Simulation summary

| Crystal | Case | Theory | Remark | Charge state with the lowest formation energy at every Fermi level in the InAs gap [e] |
|---|---|---|---|---|
| In-site vacancy near the interface of HfO2 atop In-terminated InAs(001) | 1.0 Å into the InAs from interface 2, the lower cation-terminated (001) face of InAs against HfO2, at a site bonded to 2 As + 2 O | r2SCAN meta-GGA | one site in one model; shallow levels aren't counted; the defect moves or rebonds away from this site | 3 |
| interstitial H near the Al2O3–InAs(001) interface (In-terminated InAs) | 0.1 Å into the amorphous Al2O3 from interface 2, the lower cation-terminated (001) face of InAs against Al2O3, bonded to 1 O at charge +1, bonded to 1 O at charge -1 | HSE06 hybrid DFT | one site in one model; shallow levels aren't counted; includes a wider rearrangement of the stack | 1 |